compound & symmetry & case & method & remark & result \\
\hline
wurtzite aluminum nitride & P6$_{3}$mc & $\mathrm{V_{Al}}$–$\mathrm{S_{N}}$ complex, charge -1, spin 1/2, about C1 symmetry, nucleus: Al with 4 N at 1.87 to 1.89 Å, 1.89 Å from the atom with the most spin & DD-PBE0 on HSE06 geometries & - & aluminum-27 nuclear quadrupole coupling eQV_zz/h 4.56 MHz; net spin within the atom's Voronoi cell 0.003 electrons \\
monoclinic hafnia & P2$_{1}$/c & $\mathrm{Cu_{i}}$–$\mathrm{Al_{Hf}}$ complex, charge +3, spin 1/2, about C1 symmetry, nucleus: Al with 6 O at 1.85 to 2.18 Å and 1 Cu at 2.53 Å, part of the defect, 2.96 Å from the atom with the most spin & DD-PBE0 on HSE06 geometries & - & aluminum-27 nuclear quadrupole coupling eQV_zz/h 5.37 MHz; net spin within the atom's Voronoi cell -0.003 electrons \\
alpha-Al2O3 & R-3c & La on Al's site next to La on Al's site, charge +1, spin 1/2, about C1 symmetry, nucleus: Al with 6 O at 1.85 to 1.99 Å, 1.87 Å from the atom with the most spin & HSE06 & - & aluminum-27 nuclear quadrupole coupling eQV_zz/h 2.50 MHz; asymmetry parameter of the electric-field-gradient (EFG) tensor 0.76; net spin within the atom's Voronoi cell -0.006 electrons; local s-channel spin population (PAW-sphere projection) -0.001 electrons; net p-electron spin within the atom's projector augmented-wave sphere -0.003 electrons; d contribution to the site's PAW-sphere spin magnetisation -0.001 electrons \\
hexagonal lanthana & - & $\mathrm{Zr_{La}}$–$\mathrm{Al_{La}}$ complex, charge 0, spin 1/2, about Cs symmetry, nucleus: Al with 4 O at 1.78 to 1.84 Å, 1 Zr at 3.12 Å and 2 La at 3.23 Å, part of the defect, 3.12 Å from the atom with the most spin & DD-PBE0 on HSE06 geometries & this charge is never the stable one & aluminum-27 nuclear quadrupole coupling eQV_zz/h 10.0 MHz; net spin within the atom's Voronoi cell 0.009 electrons \\